Computed values

Q: What does PBEsol give for Ga4AlP5 (R3m)?
A: The polycrystalline transverse sound velocity is 3.689 km/s and the Debye temperature (elastic) is 448.0 K.

Task: estimate the PBEsol result for ordered ZrTe₀.₇₅Se₀.₂₅ (Pm, #6).
Answer: polycrystalline transverse sound velocity 2.571 km/s and Debye temperature (elastic) 301.3 K

Q: What does PBEsol give for CdHg₂S₃SeZn (Pm, #6)?
A: The polycrystalline transverse sound velocity is 1.696 km/s and the Debye temperature (elastic) is 196.2 K.

Q: What does SevenNet-0 (machine-learned potential) give for CdO₆Sn₂Zn (R3, #146)?
A: The polycrystalline transverse sound velocity is 3.048 km/s and the Debye temperature (elastic) is 439.2 K.

Task: estimate the PET-OMat-S (machine-learned potential) result for AsMoP (P1, #1).
Answer: polycrystalline transverse sound velocity 3.742 km/s and Debye temperature (elastic) 490.2 K

Q: What does PET-OMat-S (machine-learned potential) give for Cu3AgCd2Ge2S4Se4 (C2)?
A: The polycrystalline transverse sound velocity is 2.049 km/s and the Debye temperature (elastic) is 241.5 K.

Task: estimate the PET-OMat-S (machine-learned potential) result for FeK₂RuS₆ (R3m, #160).
Answer: polycrystalline transverse sound velocity 1.868 km/s and Debye temperature (elastic) 217.9 K

Task: estimate the r2SCAN result for Ga₂GeSnY₃ (Cm, #8).
Answer: polycrystalline transverse sound velocity 2.723 km/s and Debye temperature (elastic) 314.6 K

Task: estimate the PET-OMat-S (machine-learned potential) result for Hf₃Ta₃V₂Zr (R3, #146).
Answer: polycrystalline transverse sound velocity 1.656 km/s and Debye temperature (elastic) 208.1 K

Task: estimate the SevenNet-0 (machine-learned potential) result for Sr2CuAu3Sn4 (P1).
Answer: polycrystalline transverse sound velocity 1.149 km/s and Debye temperature (elastic) 131.8 K

Q: What does PET-OMAD-S (machine-learned potential) give for Ag₂Au₂Pd₄Pt (Immm, #71)?
A: The polycrystalline transverse sound velocity is 1.833 km/s and the Debye temperature (elastic) is 246.9 K.

Task: estimate the r2SCAN result for Hg₂MgSe₄Zn (I-4, #82).
Answer: polycrystalline transverse sound velocity 1.689 km/s and Debye temperature (elastic) 188.7 K